F on C's site at the Si core of the Lomer edge dislocation in silicon carbide (F4̄3m) (Burgers vector 1/2⟨110⟩, line along ⟨110⟩, glide plane (001), core structure: 5/7 ring, one defect per 12.3 Å of line) was studied in DFT (r2SCAN) (remark: an electronic state is unsure; the crystal between the cell's cores is strongly sheared), where its shortest interatomic distance from F in the bulk crystal (charge state +2) equals 1.79 angstrom, its q_Löwdin(F), bulk, defect charge +2 equals -0.43 e and its Hirshfeld μ(F), bulk site, charge state +2 equals 0.05 Bohr magnetons. Ti incorporated on the Hf sublattice adjacent to C incorporated on the O sublattice (TiHf–CO) in polar orthorhombic hafnium oxide (Pca2₁) (charge +1, spin 1/2, on the O site with 3 Hf at a mean 2.10 Å, about C1 symmetry, nucleus: Ti with 6 O at 1.92 to 2.20 Å and 1 C at 1.94 Å, part of the defect, 1.94 Å from the atom with the most spin) was studied in r2SCAN on HSE06 geometries (remark: this charge is never the stable one; the electron may be partly the host's own), where its ∫(ρ↑ − ρ↓) dV over the atom's Voronoi cell equals 0.129 electrons. Within optB88-vdW//rev-vdW-DF2, the reaction Ir(CH2CHCHCH2)(Cp)* → Ir(CH2CHCCH2)(Cp)* + H* on Ir(111) precovered with 7.4 O per nm² (1.61 nm² cell) (remark: the same calculation in rev-vdW-DF2 missed its lab check on clean surfaces' barriers) is found to have a forward activation barrier from the adsorbed reactant of 0.55 eV and a ΔΔE_TS (covered − clean, each vs. gas phase) of 0.06 eV. Within HSE06 (partly with r2SCAN force constants) + T-matrix and Boltzmann transport, interstitial Pt in β-Si3N4 (P63/m) (neutral, averaged over directions) (remark: the same calculation in r2SCAN missed its lab check; may not be converged in the phonon mesh; the change in the bonds probably reaches beyond the atoms calculated; this method makes the pure crystal's conductivity far too high) is found to have a lattice thermal conductivity (LTC) with 1 × 10^17 defects/cm^3 at T = 300 K of 203 W/m-K, a kL (300 K, defect conc. 1e18 cm⁻³) of 196 W/m-K, a κ_lat(300 K) at a defect concentration of 1×10¹⁹ cm⁻³ of 172 W/m-K, a lattice contribution to the thermal conductivity at 300 K with 1 × 10²⁰ defects per cm³ of 102 W/m-K and a phonon thermal conductivity at 300 K and a defect density of 1 × 10²¹ cm⁻³ of 28.2 W/m-K. Within r2SCAN+rVV10, a single Ni adatom on Ni(111) with 3% in-plane biaxial tension (remark: not checked against measurements) is found to have a hopping diffusion barrier E_hop along the lowest-barrier direction of 0.089 eV. An ordered monolayer of the amine C8H19N (R-NH2 → RNH2*, R = octyl) on bare (110)-oriented RuO₂ surface (2.55 molecules per nm², 1 per cell) was studied in rev-vdW-DF2 (remark: this kind of calculation missed its lab check; r2SCAN+rVV10's magnetism here may be an artefact; such tilts were far too large; without spin, though the layer may be magnetic), where its polar angle of the tail axis measured from the substrate normal equals 64 degrees. The etch step *AlCl2 + HCl(g) → *AlCl2-Cl + H (on 1 O) (HCl splitting its H-Cl bond; once the site has reacted with 2 HCl) on bare a-Al₂O₃ (at a site with one Al that starts bonded to O at 1.84, O at 1.87, O at 1.90, Cl at 2.12 and Cl at 2.39 Å, 1.11 nm² cell) was studied in RPBE//r2SCAN+rVV10 (remark: not checked against measurements; a barrierless path may exist; a higher saddle may lie on the way; a lower path may exist; one patch of a glass that a learned potential made), where its activation barrier relative to the adsorbed reactants equals 0.58 eV, its transition-state energy relative to the separated reactants equals 0.20 eV and its backward activation energy Ea,b equals 0.95 eV. a shorted FeCAP made of (001)-oriented Pca21 Hf₀.₅Zr₀.₅O₂ and Cu(111) electrodes (8 cation planes thick, ordered alloy, fcc Cu strained to fit the film, abrupt single-domain model, polarization counted from cubic fluorite, polarized from bottom to top, with one O moved from the film's outermost layer into the electrode at the bottom interface, one per 79 Å², neutral cell, planes counted from the interface that the polarization points away from) was studied in r2SCAN+rVV10 (remark: not checked against measurements; the moved atom left the layer that it was put in), where its avg. cation Bader charge, cation plane no. 1 equals 2.59 e, its avg. cation Bader charge, cation plane no. 2 equals 2.67 e, its avg. cation Bader charge, cation plane no. 3 equals 2.67 e, its avg. cation Bader charge, cation plane no. 4 equals 2.68 e, its avg. cation Bader charge, cation plane no. 5 equals 2.68 e and its avg. cation Bader charge, cation plane no. 6 equals 2.68 e. gaseous PtMe3(NH2)⁻ (doublet, anion of: amidotrimethylplatinum) was studied in ωB97X-D3(BJ), where its highest Hirshfeld spin population on one methyl ligand equals 0.06 and its Hirshfeld-integrated spin density on the amide (NH2) ligand equals 0.32. nitrogen diffusion along the Σ=13 (431)[1̄11] symmetric tilt boundary of body-centred cubic Mo was studied in DFT (r2SCAN) (remark: this method missed its lab check), where its segregation energy referenced to the solute's lowest-energy site in bulk Mo (negative values favor segregation) equals -1.66 eV. A surface Zn atom (bonded to 3 O, and to N of the adsorbate; 1.4 Å below the adsorbate-free surface's top heavy atom; one of 2 alike) beside intact adsorbed N2H4 on hydroxyl-terminated wurtzite ZnO(0001) with bridging OH at a surface density of 5.6 nm⁻² (coverage 0.92 per nm²) was studied in PBEsol ΔSCF on r2SCAN+rVV10 geometries (remark: the slab has an unscreened polarization field; the slab's own field lowers the top's lines by roughly 0.2 eV against the substrate's; its calibration, in a metal, may not carry over; a bond of the surface opens), where its binding energy Eb of the zinc 2p3/2 level with respect to the vacuum level of the surface without adsorbates (calibrated to one measured line) equals 1024.45 eV. The band of the rock of CH2 bonded to C and Zn (mixed with the rock of CH3 bonded to C; one mode per cell) at the reacting site after the step Hf-O-H* + ZnEt2 → Hf-O-ZnEt* + C2H6 (earlier: HfCl4 binds at O-H and loses Cl as HCl, then H2O replaces the grafted group's Cl with OH, releasing HCl (three times)) on hydroxylated α-cristobalite SiO₂(101) (single silanols, 4.9 OH/nm²) (1.6 nm² cell) was studied in DFT-PBEsol (remark: such values missed their lab check in r2SCAN+rVV10; another conformer than in r2SCAN+rVV10; the product may have lower forms), where its harmonic vibrational frequency equals 623 1/cm.